DFT results

[r²SCAN] amorphous InGaZnO₄ (a-InGaZnO₄), In atom (bonded to 5 O and 1 H; to 6 O without the defect; 2.06 Å from the defect) at interstitial H (charge -1; as H on metal; nearest metals Ga at 1.6 Å, In at 2.1 Å, In at 2.7 Å, Zn at 3.3 Å and In at 3.4 Å) (remark: such values missed their lab check, which had only other elements; a learned potential made the glass; usually not the lowest form at this charge): ¹¹⁵In C_Q = -158 MHz, EFG tensor asymmetry = 0.19